Computed values

According to DFT-PBE, BaSiOSe2 in P2_12_12_1 has a formation energy per atom of -1.85 eV per atom.
At the DFT-PBE level, Rb4Pb4Sn5 in I4 shows a volume per atom of 45.5 Å³ per atom.
At the DFT-PBE level, Gd3ScO6 in R-3 shows a maximum atomic magnetic moment μ_max of 6.78 Bohr magnetons, a magnetic polarization J of 0.00 T and an energy of the lowest non-ferromagnetic order relative to the ferromagnetic state of -7 meV per magnetic atom.
According to r²SCAN+rVV10, PdPt2I6 in P-1 has a volume per atom of 32.4 Å³ per atom.